Calculated properties

Within binary-encounter-Bethe (BEB) theory on G0W0 levels//ωB97X-D3(BJ), gaseous YMeCl2 (name: dichloro(methyl)yttrium) (remark: not checked against measurements) is found to have a Maxwellian electron-impact ionization rate coefficient at Te = 2 eV of 4.2e-16 m³/s, a Maxwellian electron-impact ionization rate coefficient at Te = 3 eV of 3.6e-15 m³/s, a Maxwellian electron-impact ionization rate coefficient at Te = 5 eV of 2.3e-14 m³/s and a Maxwellian electron-impact ionization rate coefficient at Te = 10 eV of 1.1e-13 m³/s.